DFT results

According to PBEsol, the Al-Hf-Pd compound AlHfPd2 [P4/mmm, No. 123] has an elastic constant C13 of 148.5 GPa, an elastic constant C33 of 253.9 GPa, an elastic constant C44 of 88.77 GPa, a Drude plasma energy ħω_p averaged over directions of 6.087 eV, a ħω_p,ab of 6.593 eV and a ħω_p,c of 4.922 eV.
According to PBEsol, the sodium lithium gold carbide Na2LiAu3C6 [R32, No. 155] has a V/N of 19.3 Å3/atom.